Calculated properties

rupture of the Si–N linkage upon OH⁻ attack on SiF$_{3}$–NHSiH$_{3}$ (a molecular model of silicon nitride) in aqueous media, associative pathway, 4 additional explicit waters, etchant concentration 1 mol/L
functional: ωB97M-V/SMD//B3LYP-D4
remark: this method missed its lab check
relative electronic energy of TS4 (Si–N bond breaking, separated reactants set to zero): -110.2 kJ mol⁻¹
E$_{el}$(product complex) − E$_{el}$(separated reactants): -173.8 kJ mol⁻¹

the aqueous oxidation of the Si-Si bond of SiF3-SiF3 (a cluster model of silicon) by peracetic acid, 3 further explicit waters, etchant at 1 mol/L, multistep oxidation
functional: ωB97M-V/SMD//B3LYP-D4
remark: this method missed its lab check; no saddle was found, so a constrained structure stands in for it
electronic energy of the fourth transition state relative to the separated reactants (Si-O breaks and H transfer): -71.0 kJ/mol